clean Ge(001)-2×1, reaction C2H4(g) → C2H4* (addition to dangling bonds; one C atom bonds to each site) at neighbouring atoms of two dimers in one row (bare Ge and bare Ge), 2.56 nm² cell
functional: r²SCAN+rVV10
TS bond distance C-Ge, shorter of the two bonds formed in the reaction: 2.26 Å
distance between C and Ge at the transition state, the longer of two bonds the reaction forms: 2.96 Å
ν_i(TS), lower bound: 110 cm⁻¹